DFT results

At the r²SCAN+rVV10 level, AcScSb (space group I4/mmm) shows an E_f of -1.0 eV atom⁻¹.
According to r2SCAN, Be5Cl4F6 (space group P-4, #81) has an E_f of -2.7 eV atom⁻¹.
According to r2SCAN, Pa2N2Po (space group I4/mmm, #139) has an E_f of -1.7 eV atom⁻¹.
At the r²SCAN+U level, Rb3NiPd2F9 (space group P-3m1, #164) shows an E_f of -2.3 eV atom⁻¹.
According to r²SCAN+rVV10, KNiH3 (space group P6_3/mmc, #194) has an E_f of -0.3 eV atom⁻¹.
At the r²SCAN+rVV10 level, KLi2WO3F3 (space group P2_1/m, #11) shows an E_f of -2.8 eV atom⁻¹.
At the PBE level, Ti2Sn (space group P6_3/mmc, #194) shows an E_f of -0.3 eV atom⁻¹.
At the r2SCAN level, MnCr2O5 (space group C2/c, #15) shows an E_f of -2.2 eV atom⁻¹.
At the r2SCAN level, half-Heusler TbNiSb shows an E_f of -1.0 eV atom⁻¹.
At the PBE level, CaIrSn2 (space group Cmcm, #63) shows an E_f of -0.6 eV atom⁻¹.
At the PBE level, Ta2IrB2 (space group Cmmm) (no spin) shows an E_f of -0.7 eV atom⁻¹.
According to r2SCAN, Tb3ScS6 (space group C2, #5) has an E_f of -2.3 eV atom⁻¹.
According to r2SCAN, K2NaVO4 (space group P2_1/m, #11) has an E_f of -2.4 eV atom⁻¹.
According to PBE, Pd3O4 (space group Pm-3n) has an E_f of -0.4 eV atom⁻¹.
According to PBE, CaAgAs (space group P-62m) has an E_f of -0.8 eV atom⁻¹.
According to r2SCAN, CdVO3 (space group R-3c, #167) has an E_f of -2.1 eV atom⁻¹.